| compound | space group | method | remark | result |
|---|---|---|---|---|
| Ga₃InTeSe₃ | Cm, no. 8 | rVV10 | - | cell volume per atom 28.6 A^3/atom |
| PbSi₃C₃Sn | Pm, no. 6 | PET-OMAD-S (machine-learned potential) | doubtful: it relaxed to a cell whose proportions differ from the given one's by over 8% | bulk elastic modulus 114 GPa |